| formula | symmetry | system | method | remark | result |
|---|---|---|---|---|---|
| surface reaction AlH(CH3)2* → Al(CH3)2* + H* over NiAl(110) (Al/Ni termination) at an acac coverage of 2.4 per nm² | - | 1.64 nm² cell, acac: acetylacetonate | harmonic transition-state theory on optB88-vdW//rev-vdW-DF2 | the same calculation in rev-vdW-DF2 missed its lab check on clean surfaces' barriers; an adsorbed state may be short-lived | log10 of the forward rate constant in s⁻¹ (200 °C) 12.9; log10 of the forward rate constant in s⁻¹ (300 °C) 13.0; log10 of the forward rate constant in s⁻¹ (400 °C) 13.0 |
| RhAl | Pm-3m, No. 221 | tantalum impurity atoms dissolved, chemical potentials bounded by the elemental phases or spontaneous vacancy formation, competing compounds not considered | r2SCAN meta-GGA | this method missed its lab check; may not be converged with the cell's size; this route is in doubt | equilibrium activation energy of diffusion by Al vacancies, from its most stable site (Rh-rich) 3.24 eV; equilibrium activation energy of diffusion by Al vacancies, from its most stable site (Al-rich) 5.07 eV |
| Al4Sb3As | P-43m, No. 215 | Gd substitutional on Al, atomically ordered alloy, each species in equilibrium with its pure elemental phase | HSE06 hybrid DFT | the guest's 4f shell is frozen; not checked against measurements | formation energy with Fermi level in mid gap -0.19 eV; most stable charge with Fermi level in mid gap 0.00 e; formation energy with Fermi level at valence band top (charge 0) -0.19 eV |
| α-quartz SiO2(0001) with 9.7 F per nm² | - | etch step (*O)SiF3 + CF4(g) → *OCF3 + SiF4(g) (CF4 breaking the last Si-O back bond; once the site has reacted with 1 HF), 1.44 nm² cell | rev-vdW-DF2//r2SCAN+rVV10 | not checked against measurements | adsorption energy before reaction (negative if bound) -0.15 eV; reaction energy (from the separated reactants to the separated products) 0.05 eV; reaction energy (from the separated reactants to the adsorbed products, before desorption) -0.12 eV; desorption energy of the gaseous product 0.17 eV |
| amorphous In-Zn oxide (In:Zn = 2:1) | - | O atom (bonded to 3 In and 1 Zn; 3.19 Å from the defect) at an O vacancy holding one H (charge -1; as H on metal; the missing O was bonded to 3 In; nearest metals In at 1.7 Å, In at 1.9 Å, In at 2.2 Å, In at 3.3 Å and In at 3.7 Å) | HSE06 on r2SCAN geometries | such values missed their lab check; a learned potential made the glass; it may ionize in a larger cell; metals trap two of the electrons, and in HSE06 such forms are almost never as stable as charge +1; the sign means little, as η is near 1 | quadrupole coupling C_Q of ¹⁷O -2.52 MHz |
| hexagonal CdS | - | Rh substitutional on Cd | HSE06 hybrid DFT | - | emission width at 300 K (electron capture at charge +1) 0.38 eV |
| bare monoclinic WO3(001) | - | reaction HfCl4 → HfCl3* + Cl* (dissociative adsorption), 1.08 nm² cell | ωB97M-V//r2SCAN+rVV10 | r2SCAN+rVV10 missed its lab check on barriers; the saddle may be that of another motion | activation barrier (from the adsorbed state) 0.44 eV; transition-state energy (relative to the separated reactants) -1.09 eV; reverse barrier 0.17 eV; overall barrier (largest rise from any state to a later one) 0.44 eV |
| defect complex V_O + 2 H near the heterointerface of an amorphous Hf0.5Zr0.5O2 film on amorphous SiO2 | - | 1.2 angstroms inside the Hf0.5Zr0.5O2 (amorphous) from interface 1 | HISS | one site in one model; shallow levels aren't counted; the passivant doesn't stay bonded at the defect; a nearby site is lower; a lower state of another sort isn't counted; its depth differs with its charge | stable charge with the Fermi level at the VBM of amorphous Hf0.5Zr0.5O2 4 e; stable charge with the Fermi level at the CBM of amorphous Hf0.5Zr0.5O2 2 e |
| galena (PbS) | - | interstitial Au atom | DD-RSH-CAM | a lower state may be missing; this method missed its lab check | highest stable charge 1 e; lowest stable charge 0.00 e |
| Rh(100) surface carrying 13.9 adsorbed bromine atoms per nm², with no termination before adsorption | - | periodic surface cell, 1.15 nm² in area | r2SCAN+rVV10 | a rebuilt layer, which a real surface needn't reach; its electronic state is in doubt; this method missed its lab check on level shifts | work function 5.52 eV; change in work function from the unmodified surface 0.32 eV |
| beta-Ga2O3 | C2/m | Cl on O's site, charge +1, at a 3-fold site of O, Cs symmetry | RPBE at r2SCAN's lattice | - | bond length Cl-Ga (the shortest at the defect) 2.311 Å |
| MeOH adsorbed on GaN(10-10), with one OH on each top Ga and one H on each top N | - | adsorbed as the whole molecule, 1.01 per square nanometre | RPBE-D3//r2SCAN+rVV10 | not checked against measurements | adsorption energy (negative if bound) -0.63 eV |
| polar orthorhombic (Pca21) Hf0.5Zr0.5O2 with Tm on 6.25% of the cation sites and compensating vacancies on 1.56% of the O sites | - | stress-free, one quasi-random Hf15Zr15Tm2O63 cell, uniform polarization reversal with oxygen crossing the cation planes, through Pbcm | r2SCAN+rVV10 | 4f levels left out | volume per cation site (at the transition state) 33.05 Å³; theoretical band gap (at the transition state) 3.76 eV |
| cubic Y2O3 | Ia-3, No. 206 | vacancy–N defect pair (Vac_Y–N_O), charge 0, spin 1, on the Y site with 6 O at a mean 2.28 Å, about C1 symmetry, nucleus: Y with 5 O at 2.18 to 2.31 Å and 1 N at 2.75 Å, 2.75 Å from the atom with the most spin | PBEsol on HSE06 geometries | the isotropic part lacks core polarization | isotropic ⁸⁹Y hyperfine coupling a -5.90 MHz; axial ⁸⁹Y hyperfine coupling b (A∥ = a + 2b) -1.13 MHz |
| aqueous cleavage of the Si-O bond of Si-OH at a corner of the cage Si4O6, whose other corners bear H (a cluster model of SiO2) by HF | - | 3 added explicit waters, c(etchant) = 1 mol/L, along the associative path | r2SCAN-D4/SMD//B3LYP-D4 | this method missed its lab check; the change with temperature is unreliable | log10 of the Eyring rate per bond in s⁻¹ (80 °C, 1 mol/L of etchant) 5.5 |
| sapphire (Al2O3) | - | Co substitutional on Al, charge +1, spin 1/2, about C3 symmetry, nucleus: Al with 6 O at 1.84 to 2.04 Å, 3.57 Å from the atom with the most spin, mean of 3 alike | r2SCAN on HSE06 geometries | - | quadrupole coupling eQVzz/h of ²⁷Al 3.25 MHz; net spin on the atom (in its Voronoi cell) 0.001 electrons |
| amorphous InGaO_x (In/Ga = 1/2) | - | 13 O atoms (those within 4 Å of the defect) at an O vacancy (charge 0; the missing O was bonded to 1 In and 2 Ga; nearest metals In at 1.7 Å, Ga at 1.8 Å, Ga at 2.8 Å, Ga at 3.1 Å and In at 3.3 Å) | r2SCAN meta-GGA | not checked against measurements; a learned potential made the glass; includes a lasting rearrangement of the glass | mean initial-state O 1s binding-energy shift (relative to the same atoms without the defect) -0.11 eV |
| Cu(110) slab with a single Rh-for-Cu substitution at 2.5 Å depth | - | - | rev-vdW-DF2 | this method missed its lab check on pure metals | substitution energy (Rh taken from solid Rh, Cu returned to solid Cu) 0.15 eV; segregation energy (from the like site 3.7 Å deep, negative if this site is favored) 0.20 eV |
| Ir(111), with a quarter layer of O in fcc hollows (2×2) | - | surface Ir atom (bonded to 9 Ir, and to Si of the adsorbate; 1.2 Å below the adsorbate-free surface's top heavy atom) beside reacted SiH3(NEt2) (split into C4H11NSi (on Ir and O), OH (with O from the slab, with no bond to the surface) and H (on Ir)), coverage 0.98 per nm² | r2SCAN on r2SCAN+rVV10 geometries | other products may be lower | Bader charge of Ir (ground state) -0.61 e; Bader charge of Ir (with the core hole, counting its charge) -0.72 e |
| clean (-111)-oriented monoclinic HfO2 surface | - | O atom (in C11H10Co2O5; bonded to C, and to Hf of the surface; one of 2 alike) of the adsorbed product of the step CCTBA → CO* + C11H10Co2O5* (CCTBA dissociates at its Co-C bond), at a coverage of 0.76/nm² | PBEsol ΔSCF on r2SCAN+rVV10 geometries | its lab check passed, but had no case like this; the product may have lower forms; less sure, as electrons probably drifted into a level that the hole pulls down | core-level O 1s binding energy (from the vacuum level of the adsorbate-free surface, calibrated to one measured line) 539.01 eV; core-level O 1s binding-energy shift (relative to the substrate's own line) 3.35 eV |
| zinc blende Al0.67Sc0.33N with Mg on 8.33% of the cation sites and Si on 8.33% of the cation sites | - | stress-free, one quasi-random Al24Sc16Si4Mg4N48 cell | DFT-LDA | not checked against measurements | lattice constant a 4.502 Å |
| 4H-SiC(000-1), otherwise H-terminated | - | reaction PH3(g) → PH2* + H* (dissociative adsorption) at two neighbouring top atoms (bare C and bare C), slab model with a 0.98 nm² lateral cell | r2SCAN+rVV10 | this method missed its lab check on barriers; a spin crossing wasn't calculated | activation barrier (from the adsorbed state) 0.03 eV; transition-state energy (relative to the separated reactants) -1.58 eV; reverse barrier 2.32 eV |
| (0001) slab in vacuum with 2 cation layers cleaved from bulk wurtzite AlN (space group P6_3mc) | - | 2×2 periodicity, ion pairs adsorbed at 3 per 33 Å², OH⁻ on the positive side and H⁺ on the negative side | r2SCAN+rVV10 | not checked against measurements; it may have no barrier to the lower form; only metastable | mean bond length in cation layer 1 (counted from the polarization's positive face) 1.879 Å; mean bond length in cation layer 2 (counted from the polarization's positive face) 1.878 Å |
| Al-terminated Ni2Al3(10-11) with an adlayer of CN | - | slab area 1.21 × 10⁻¹⁴ cm² per cell | optB88-vdW//rev-vdW-DF2 | not checked against measurements; the surface itself rearranges; may be far too high, as forms that rebuild the surface were set aside | mean formation energy per adsorbate (10.8 per nm², against CH4(g), NH3(g) and H2(g)) 2.39 eV |
| β-Si3N4(0001) functionalized with NH2 at 6.0/nm² and NH at 6.0/nm² | - | band of the N-H stretch of NH bonded to two Si (one mode per cell) at the reacting site after the step N-H* + HfI4 → N-HfI3* + HI, computational cell 1.5 nm² in area | DFT (PBEsol) | not checked against measurements; the product may have lower forms; rough, from few k-points | infrared intensity (per cell, summed over both in-plane directions) 10 km/mol |
| gas-phase reaction WCl5 + Si(OH)(OSiH3)3 → W(OH)Cl4 + SiCl(OSiH3)3 | - | second reactant: a molecular model of a lone silanol; surface modeled: silica | ωB97M-V//ωB97X-D3(BJ) | not checked against measurements; strong spin-orbit coupling is left out | Gibbs energy of reaction at 100 °C and 1 bar -8.2 kJ/mol; Gibbs energy of reaction at 200 °C and 1 bar -9.0 kJ/mol; Gibbs energy of reaction at 300 °C and 1 bar -9.8 kJ/mol; Gibbs energy of reaction at 400 °C and 1 bar -10.6 kJ/mol |
| Ag(111) surface carrying 1.2 adsorbed hydrogen atoms per nm², with no termination before adsorption | - | reaction 1/2 H2(g) → H(surface), periodic surface cell, 0.86 nm² in area | r2SCAN+rVV10 | this method missed its lab check | mean reaction energy (from zero up to this coverage) 0.09 eV |
| gas-phase dissociative ionization e⁻ + SnMe3(O2CH) → SnMe3⁺ + O2CH + 2 e⁻ | - | - | CCSD(T)//ωB97X-D3(BJ) | not checked against measurements | thermochemical threshold energy at 0 K 10.81 eV |
| amorphous InGaZnO4 | - | Zn atom (bonded to 4 O; 2.92 Å from the defect) at an O vacancy with one H 2.1 Å away (charge -1; as H on metal; the missing O was bonded to 1 Ga and 2 Zn; the metals nearest to the vacant site are Zn at 1.4 Å, Ga at 1.6 Å, Zn at 2.8 Å, Zn at 3.4 Å and Zn at 3.6 Å) | HSE06 on r2SCAN geometries | such values missed their lab check; a learned potential made the glass; metals trap two of the electrons, and in HSE06 such forms are almost never as stable as charge +1; the sign means little, as η is near 1 | quadrupole coupling C_Q of ⁶⁷Zn 24.7 MHz |
| W(110) without adsorbates | - | one impact of a neutral 50 eV Ar atom, incidence angle 55° from the surface normal, impact parameters 1.28 and 1.59 Å to two top-layer W atoms, slab at 0 K | r2SCAN molecular dynamics | one trajectory, not a mean | kinetic energy of the reflected Ar 44.95 eV; share of its energy that the reflected Ar keeps 89.9 %; exit angle of the reflected Ar (from the normal) 69 degrees; scattering angle of the reflected Ar (from its incident direction) 56 degrees |
| Si | - | Te–Ga defect pair (Te_Si–Ga_Si), charge 0, spin 1/2, about C3v symmetry, nucleus: Si with 3 Si at 2.33 to 2.34 Å and 1 Te at 2.62 Å, with the most spin, mean of 3 alike | HSE06 hybrid DFT | the cell is far too small for this state; sensitive to the k-mesh; the isotropic part lacks core polarization | principal ²⁹Si hyperfine value (smallest in size) -1.38 MHz; principal ²⁹Si hyperfine value (middle in size) -1.53 MHz; principal ²⁹Si hyperfine value (largest in size) -25.1 MHz |
| substitutional W on an Ga site near the amorphous Al2O3/amorphous InGaZnO4 interface | - | 0.6 Å into the amorphous InGaZnO4 from interface 2, at a site bonded to 5 O, Fermi level at the VBM of amorphous InGaZnO4, against bcc W and α-Ga | r2SCAN meta-GGA | one site in one model; an unsure charge correction; not checked against measurements | formation energy (charge +2) -3.36 eV |